vdW-DF gives a thin (110)-oriented layer of CaScAu4 (thickness ≈ 10 Å, Ag substituted for the outermost Au) a work function of 3.07 eV.
PBEsol gives a thin (100)-oriented layer of MgRh2Zn2 (thickness ≈ 14 Å, indices referred to the ordered cell) a work function of 4.38 eV.
optB88-vdW gives a (11-20) film of Ta4SnC2P (about 8 Å thick (on the ordered crystal's own axes), with Al for the outermost Sn) a work function of 4.41 eV.
PBEsol predicts that a (110) film of CrZn4 (about 13 Å thick ({210} on the underlying cubic axes), with Cd for the outermost Zn) has a work function of 3.65 eV.